Calculated properties

| Formula | Symmetry | Method | net spin moment [Bohr magnetons per atom] |
|---|---|---|---|
| hexagonal SrY5P2S4 | P6_3/mmc | r2SCAN | 0.00 |
| tetragonal Ti6CuAg2 | I4/mmm | r2SCAN | 0.00 |
| monoclinic Ba8Rh2Pt | C2/m | r2SCAN+rVV10 | 0.00 |
| trigonal Ti6Sb2O | P-3m1 | r2SCAN | 0.00 |
| tetragonal KLiTe | P4/nmm | HSE06 | 0.00 |
| Zn3Ga9O16 | P-4m2 | r2SCAN | 0.00 |
| orthorhombic KCaCrO4F | Pna2_1 | r2SCAN | 0.00 |
| cubic Ti4Fe3Co | Im-3m | r2SCAN | 0.14 |
| InSiPS | P1 | r2SCAN+rVV10 | 0.00 |
| ZnAl3GeN5 | Cm | r2SCAN | 0.00 |
| orthorhombic Sc3PS2 | Immm | r2SCAN | 0.00 |
| Sr2CaSn6N6 | R-3 | r2SCAN | 0.00 |